Q: What does r²SCAN give for a Ga atom (bonded to 5 O; 3.96 Å from the defect) at an O vacancy holding two H (charge +2; as one H on metal and a hydroxyl; the missing O was bonded to 3 In; nearest metals In at 1.8 Å, In at 2.5 Å, In at 2.7 Å, Zn at 3.3 Å and In at 3.5 Å) in amorphous In-Ga-Zn-O (In:Ga:Zn = 3:1:1) (remark: such values missed their lab check; a learned potential made the glass)?
A: The quadrupole coupling C_Q of ⁷¹Ga is 12.5 MHz and the field-gradient asymmetry η is 0.77.

Q: What does r²SCAN give for a Ga atom (bonded to 4 O; 3.31 Å from the defect) at an O vacancy (charge 0; the missing O was bonded to 2 In and 1 Ga; nearest metals In at 1.8 Å, In at 2.3 Å, Ga at 2.6 Å, Ga at 3.0 Å and Ga at 3.3 Å) in amorphous In-Ga-Zn-O (In:Ga:Zn = 3:2:1) (remark: such values missed their lab check; a learned potential made the glass; it may ionize in a larger cell)?
A: The quadrupole coupling C_Q of ⁷¹Ga is 24.2 MHz and the field-gradient asymmetry η is 0.64.